First-principles data

When the loss of H⁻ from MoHF5 on gas-phase electron attachment to leave neutral MoF5 is calculated with B2GP-PLYP-D3(BJ)//ωB97X-D3(BJ) (remark: not checked against measurements), the minimum energy thermochemically required for the reaction at 0 K is 0.58 eV.
When the isolated neutral Se–Sn diatomic system (spin-polarized (unrestricted), lowest state found) is calculated with scalar-relativistic r2SCAN, the total spin squared ⟨S²⟩ at an interatomic distance of 0.7 Å is 0.00, the total spin squared ⟨S²⟩ at an interatomic distance of 0.8 Å is 0.00, the total spin squared ⟨S²⟩ at an interatomic distance of 0.9 Å is 0.00, the total spin squared ⟨S²⟩ at an interatomic distance of 1 Å is 0.00, the total spin squared ⟨S²⟩ at an interatomic distance of 1.1 Å is 0.00 and the total spin squared ⟨S²⟩ at an interatomic distance of 1.2 Å is 0.00.
We ran r2SCAN with semicore states on an O atom (bonded to 2 In, 1 Ga and 1 Zn at 1.81 to 2.32 Å) in amorphous In-Ga-Zn oxide (In:Ga:Zn = 3:1:2) (defect-free, quenched sample 7) (remark: such values missed their lab check; a learned potential made the glass) and found that its ¹⁷O C_Q is -3.38 MHz.
When the etch step *Al + *OH + HCl(g) + H2O(g) → *Al-Cl + H2O(g) + H2O(g) (HCl turning OH into H2O, with H2O as the proton's relay) on amorphous Al2O3 with a surface OH concentration of 7.2 × 10¹⁴ cm⁻² (1.11 nm^2 surface supercell) is calculated with ωB97M-V//r2SCAN+rVV10 (remark: not checked against measurements; a barrierless path may exist; a higher saddle may lie on the way; one patch of a glass that a learned potential made; other bonds change too; the saddle covers only a later part of the step; the saddle may be that of another motion; the surface is metastable, as it has a lower form), the activation energy from an intermediate is 0.09 eV, the relative energy of the transition state, with the separated reactants as zero is -1.16 eV and the overall activation barrier including product desorption (maximum energy increase from any state to a subsequent one) is 1.16 eV.